First-principles data

Compound, Space group, Functional, Bulk modulus K [GPa], experiment
BaSr₂MnSe₄ (barium strontium manganese selenide), Cmcm, r²SCAN+rVV10, 43, -
ordered Hf₀.₈Zr₀.₂N, I4/m, r2SCAN, 279, -
Ba₂CuAgSb₂ (barium copper silver antimonide), P6̄m2, r²SCAN+rVV10, 48, -
Sr-Ca-Mg compound Sr₂Ca₃Mg, Cmmm, r2SCAN, 16, -
PrCd₃P₃ (praseodymium cadmium phosphide), P6₃/mmc, r2SCAN, 68, -
Mn-Ni-Ru-Ga compound MnNiRuGa, F4̄3m, r2SCAN, 194, -
beta-Li₂SO₄, -, r2SCAN, 40, "Li2SO4 (fcc, Fm-3m): bulk modulus = 19.7 GPa (single crystal, 920 K, calculated from measured elastic constants, Brillouin scattering)"
FeCoB (iron cobalt boride), Fmmm, r2SCAN, 264, -
hexagonal ZrO, -, r2SCAN, 211, -
Y4Mg3Mn2, P2/m, r2SCAN, 43, -
C4H8CuN4O8, C2/c, r²SCAN+rVV10, 29, -
La2Pt3Ga2, Cmcm, r2SCAN, 105, -
WCrSi₄ (tungsten chromium silicide), C2/m, r2SCAN, 221, -
Sc4CoNi2Ir, R-3m, r2SCAN, 121, -
Sc-Zn-Al compound ScZn₄Al, C2/m, r2SCAN, 89, -
Pd-Pt-Ga compound Pd₂PtGa, P4/mbm, r2SCAN, 191, -